Calculated properties

## aqueous [Y(H2PO4)(H2O)7]²⁺ ion, square antiprismatic, singlet, ligand bound by 1 phosphoryl O, protonated at phosphoryl O ×2; ligand, in any protonation state: phosphate
ωB97M-V/SMD//B3LYP-D4 with 12 explicit outer waters results
summed IAO partial charge of the outer waters: 0.69 e